Simulation summary

PBEsol ΔSCF on r2SCAN+rVV10 geometries predicts that a Ta atom (in Cl2Ta; bonded to 2 Cl, and to 3 O of the surface) of the adsorbed product of the step O-H* + (O)2TaCl3* → (O)3TaCl2* + HCl (earlier: TaCl5 binds at O-H and loses Cl as HCl, then the grafted group loses Cl as HCl to another O-H) on amorphous SiO2 with 4.1 OH groups/nm² (surface coverage 0.69 nm⁻²) (remark: not checked against measurements; one small patch, and a learned potential made the glass; the surface is metastable, as it has a lower form; the product may have lower forms; less sure for a transition metal in a compound) has a core-level Ta 4f7/2 binding-energy shift (relative to Ta bonded to 5 Cl in gaseous TaCl5) of -0.62 eV.

r2SCAN+rVV10 gives RuO4 on unpassivated, bare Ir(111) (not dissociated, surface concentration 0.98E14 cm-2) (remark: at best metastable, as a reacted form is lower in r2SCAN+rVV10) a deformation energy of the surface of 0.35 eV, a deformation energy of the adsorbate of 5.26 eV, an interaction energy of the deformed adsorbate and surface of -9.01 eV, a nonlocal dispersion term of the adsorption energy of -0.57 eV, a zero-point energy change on adsorption of 0.01 eV and a highest harmonic wavenumber of the adsorbate of 958 cm-1.